{"formula": "Br6PdPt", "sg": "R-3, #148", "case": "at the lattice parameters of NiPtBr6", "xc": "HSE06", "remark": "doubtful: a missing or small moment may come from starting with too little spin, or none", "density of states within about 0.2 eV of the Fermi level [states/eV per atom]": 0.603}
{"formula": "hexagonal FeInO3", "case": "under 12 GPa", "xc": "PBEsol", "remark": "not the ground state", "density of states within about 0.2 eV of the Fermi level [states/eV per atom]": 0.628, "spin polarisation near the Fermi level [%]": -85.03, "largest spin moment on one atom [μB]": 2.246}
{"formula": "Ga2MgSc3", "sg": "P4/mmm, #123", "case": "at the lattice parameters of Sc3ZnGa2", "xc": "optB88-vdW", "density of states within about 0.2 eV of the Fermi level [states/eV per atom]": 0.619}
{"formula": "HgNi", "sg": "Pm-3m", "case": "-2.25% biaxial strain in the (001) plane, other dimensions held", "xc": "HISS", "density of states within about 0.2 eV of the Fermi level [states/eV per atom]": 0.330, "mean Fermi velocity [10⁵ m/s]": 10.38, "energy relative to the unstrained cell [meV/atom]": 13.73, "mean in-plane stress, positive in tension [GPa]": -7.101}
{"formula": "Al3Ir2RhZr3", "sg": "P-62m, #189", "xc": "r2SCAN", "density of states within about 0.2 eV of the Fermi level [states/eV per atom]": 0.496}
{"formula": "Hf3Zn2In", "sg": "P4/mmm", "xc": "PBEsol", "density of states within about 0.2 eV of the Fermi level [states/eV per atom]": 0.771, "shear modulus (Hill average) [GPa]": 51.86, "Young's modulus (Hill average) [GPa]": 135.2, "elastic constant C11 [GPa]": 163.1, "elastic constant C12 [GPa]": 90.14, "elastic constant C13 [GPa]": 92.94}
{"formula": "HfNb5Pd2", "sg": "Immm, #71", "case": "(100) plane strained biaxially by -1%", "xc": "HSE06", "density of states within about 0.2 eV of the Fermi level [states/eV per atom]": 0.775, "energy relative to the unstrained cell [meV/atom]": 1.130, "mean in-plane stress, positive in tension [GPa]": -0.841}
{"formula": "Pd8Zn", "sg": "I4/mmm", "xc": "optPBE-vdW", "density of states within about 0.2 eV of the Fermi level [states/eV per atom]": 1.324}
{"formula": "ordered TiSi0.5Ge0.5", "sg": "P2/m, #10", "xc": "HSE06", "density of states within about 0.2 eV of the Fermi level [states/eV per atom]": 0.336, "mean Fermi velocity [10⁵ m/s]": 4.444, "shear modulus (Hill average) [GPa]": 42.86, "Young's modulus (Hill average) [GPa]": 115.8, "Poisson's ratio (Hill average)": 0.351, "longitudinal speed of sound in a polycrystal [km/s]": 5.893}
{"formula": "Hf3Te2", "sg": "I4/mmm, #139", "xc": "PBEsol", "density of states within about 0.2 eV of the Fermi level [states/eV per atom]": 0.508}
{"formula": "Ag2La2SiZn", "sg": "P3m1, #156", "xc": "HSE03", "density of states within about 0.2 eV of the Fermi level [states/eV per atom]": 0.760}
{"formula": "AlZn3", "sg": "R-3m, #166", "case": "at the lattice parameters of Au3Al", "xc": "HSE06", "remark": "doubtful", "density of states within about 0.2 eV of the Fermi level [states/eV per atom]": 0.248, "mean Fermi velocity [10⁵ m/s]": 11.35}
{"formula": "CaPRu2Si", "sg": "I4mm, #107", "case": "at the lattice parameters of SrRu2SiP", "xc": "revTPSS", "density of states within about 0.2 eV of the Fermi level [states/eV per atom]": 0.507}
{"formula": "GePdTi", "sg": "P-62m, #189", "case": "(0001) plane strained biaxially by +3.6%", "xc": "PBEsol", "density of states within about 0.2 eV of the Fermi level [states/eV per atom]": 0.439, "energy relative to the unstrained cell [meV/atom]": 17.61, "mean in-plane stress, positive in tension [GPa]": 4.685}
{"formula": "MoSe3TeTi", "sg": "P3m1, #156", "xc": "r2SCAN+rVV10+SOC", "density of states within about 0.2 eV of the Fermi level [states/eV per atom]": 0.358}
{"formula": "N2SeTi2", "sg": "P-3m1, #164", "case": "at the lattice parameters of Hf2N2Se", "xc": "LAK", "density of states within about 0.2 eV of the Fermi level [states/eV per atom]": 0.185}
{"formula": "BCTi", "sg": "P6_3/mmc, #194", "xc": "LDA", "density of states within about 0.2 eV of the Fermi level [states/eV per atom]": 0.497}
{"formula": "Ir3MoTi4", "sg": "I4/mmm, #139", "xc": "LAK", "density of states within about 0.2 eV of the Fermi level [states/eV per atom]": 0.491}
{"formula": "Y3ScPt4", "sg": "P4/mmm", "xc": "r2SCAN+SOC", "remark": "doubtful", "density of states within about 0.2 eV of the Fermi level [states/eV per atom]": 0.470}
{"formula": "Ru2Pt", "sg": "P63/mmc", "xc": "r2SCAN", "density of states within about 0.2 eV of the Fermi level [states/eV per atom]": 1.126, "Drude plasma energy (mean over directions) [eV]": 7.232, "Drude plasma energy (in the basal plane) [eV]": 7.589, "Drude plasma energy (along c) [eV]": 6.460, "resistivity times mean free path, ρλ (mean over directions) [10⁻¹⁶ Ω m²]": 5.076, "resistivity times mean free path, ρλ (in the basal plane) [10⁻¹⁶ Ω m²]": 4.874}
{"formula": "S5TeZr3", "sg": "P3m1, #156", "case": "under uniaxial strain of +3% in the [11-20] direction, other dimensions fixed", "xc": "r2SCAN+SOC", "density of states within about 0.2 eV of the Fermi level [states/eV per atom]": 0.192}
{"formula": "Hf5Ta2", "sg": "I4/mmm, #139", "xc": "rMS-RPBEl", "density of states within about 0.2 eV of the Fermi level [states/eV per atom]": 1.420}
{"formula": "rhombohedral CNi3", "case": "(0001) in-plane biaxial strain of +2.4%, no out-of-plane cell relaxation", "xc": "HSE06", "density of states within about 0.2 eV of the Fermi level [states/eV per atom]": 0.366, "energy relative to the unstrained cell [meV/atom]": 14.06, "mean in-plane stress, positive in tension [GPa]": 9.120}
{"formula": "AgHfZr", "sg": "P4/nmm, #129", "case": "at the lattice parameters of ZrTaAg", "xc": "SG4", "density of states within about 0.2 eV of the Fermi level [states/eV per atom]": 1.203}
{"formula": "Ge2Sn", "sg": "P-3m1, #164", "case": "(0001) in-plane biaxial strain of +1%, no out-of-plane cell relaxation", "xc": "r2SCAN+SOC", "density of states within about 0.2 eV of the Fermi level [states/eV per atom]": 0.036, "energy relative to the unstrained cell [meV/atom]": 2.384, "mean in-plane stress, positive in tension [GPa]": 1.397}
{"formula": "Pt2S3Se3Ti", "sg": "P3m1, #156", "case": "(0001) plane strained biaxially by -1.5%", "xc": "rev-vdW-DF2", "density of states within about 0.2 eV of the Fermi level [states/eV per atom]": 0.138}
{"formula": "LuSc2InN", "sg": "P4/mmm", "xc": "r2SCAN", "density of states within about 0.2 eV of the Fermi level [states/eV per atom]": 0.453, "Drude plasma energy (mean over directions) [eV]": 3.040, "Drude plasma energy (in the basal plane) [eV]": 3.046, "Drude plasma energy (along c) [eV]": 3.028, "resistivity times mean free path, ρλ (mean over directions) [10⁻¹⁶ Ω m²]": 20.48, "resistivity times mean free path, ρλ (in the basal plane) [10⁻¹⁶ Ω m²]": 20.18}
{"formula": "HfTaAg", "sg": "P4/nmm", "xc": "PBEsol", "density of states within about 0.2 eV of the Fermi level [states/eV per atom]": 0.834, "shear modulus (Hill average) [GPa]": 62.33, "Young's modulus (Hill average) [GPa]": 164.4, "elastic constant C11 [GPa]": 206.9, "elastic constant C12 [GPa]": 121.3, "elastic constant C13 [GPa]": 126.1}
{"formula": "Mg4IrCuSn2", "sg": "P-6m2", "xc": "HSE06", "density of states within about 0.2 eV of the Fermi level [states/eV per atom]": 0.204}
{"formula": "C3Mo2Nb3Ti", "sg": "R3, #146", "xc": "HSE12", "density of states within about 0.2 eV of the Fermi level [states/eV per atom]": 0.320}
{"formula": "As3AuTi2", "sg": "P-4m2, #115", "xc": "PBEsol", "density of states within about 0.2 eV of the Fermi level [states/eV per atom]": 0.520, "shear modulus (Hill average) [GPa]": 41.13, "Young's modulus (Hill average) [GPa]": 111.8, "elastic constant C11 [GPa]": 206.9, "elastic constant C12 [GPa]": 123.3, "elastic constant C13 [GPa]": 81.89}
{"formula": "Al3AsBi3Ga", "sg": "P3m1, #156", "case": "at the lattice parameters of GaAl3AsSb3", "xc": "optB88-vdW", "density of states within about 0.2 eV of the Fermi level [states/eV per atom]": 0.070}